Simulation summary

[PBEsol] Ba3SrNb2O9 [P-3m1, trigonal], tin incorporated on the niobium sublattice (Sn_Nb), 1-in-4 replacement: energy of substitution = 6.16 eV
[optB86b-vdW] Ti6Ga2P [P-62m, hexagonal], indium incorporated on the gallium sublattice (In_Ga), 1-in-6 replacement (remark: doubtful: it includes the strain energy of another functional's geometry): energy of substitution = 1.14 eV
[optB88-vdW] MgV2O4 [Imma, orthorhombic], antimony incorporated on the magnesium sublattice (Sb_Mg), 1-in-4 replacement (remark: doubtful: it includes the strain energy of another functional's geometry): energy of substitution = 6.83 eV
[GAM] SnSi2 [P2/m, monoclinic], arsenic incorporated on the silicon sublattice (As_Si) (site 2 of 4), 1-in-16 replacement (remark: doubtful: it includes the strain energy of another functional's geometry): energy of substitution = 0.17 eV